{"compound": "BaYGa3O7", "space_group": "Cmm2", "method": "r²SCAN shifted to the HSE06 gap", "n(0)": 1.80, "ion-clamped dielectric constant": 3.25, "refractive index at 589 nm": 1.83, "Δn(λ → ∞)": 0.031, "birefringence at a wavelength of 589 nm": 0.032, "reciprocal dispersive power": 44}
{"compound": "Ca3Pd4Ga7", "space_group": "C2/m", "method": "r²SCAN", "colour parameter L*": 85, "redness (a*)": -1, "CIE 1976 b* coordinate": 3, "chroma in the CIE L*a*b* colour space": 4}
{"compound": "La2AsS", "space_group": "P4/mmm", "method": "r²SCAN+rVV10", "main component V_zz of the EFG tensor at As [×10²¹ V/m²]": 0.69, "(V_xx − V_yy)/V_zz at the As site": 0.00, "magnitude of e²qQ/h at the As site [MHz]": 5.15, "maximum arsenic nuclear quadrupole resonance (NQR) frequency [MHz]": 2.58, "main component V_zz of the EFG tensor at S [×10²¹ V/m²]": -0.72, "(V_xx − V_yy)/V_zz at the S site": 0.00}
{"compound": "CoRhIr2", "space_group": "I4/mmm", "method": "r²SCAN", "average interband contribution to Im(ε) in the 800–2500 nm range": 81}
{"compound": "La2PdSn6", "space_group": "Amm2", "method": "r²SCAN", "worst-axis ρ_0λ [×10⁻¹⁶ Ω m²]": 92.0}
{"compound": "Ti2Be17", "space_group": "P63/mmc", "method": "r²SCAN", "ε_2^inter(3 eV)": 13, "ε_2^inter(5 eV)": 10}
{"compound": "Ti2NbZn", "space_group": "P4/mmm", "method": "r²SCAN", "average QTAIM charge of Ti [e]": 0.86, "average QTAIM charge of Nb [e]": -0.72, "average QTAIM charge of Zn [e]": -1.00}
{"compound": "Cs2Mg(SeO3)2", "space_group": "R-3m", "method": "r²SCAN", "average atomic basin volume of cesium from Bader analysis [Å3]": 31.5, "average atomic basin volume of magnesium from Bader analysis [Å3]": 5.0, "average atomic basin volume of selenium from Bader analysis [Å3]": 13.8, "average atomic basin volume of oxygen from Bader analysis [Å3]": 16.0}